Calculated properties

We ran r2SCAN+rVV10 on rev-vdW-DF2 geometries on an ordered monolayer of the amine C12H27N (R-NH2 → RNH2*, R = dodecyl) on bare CoSi2(111), ending in a Si-Co-Si trilayer (5.47 molecules per nm², 2 per cell) (remark: not checked against measurements; not every molecule is bonded to the surface) and found that its ΔE<sub>rxn</sub> per molecule (vs uncoated surface + gas, negative if favourable) is -1.21 eV.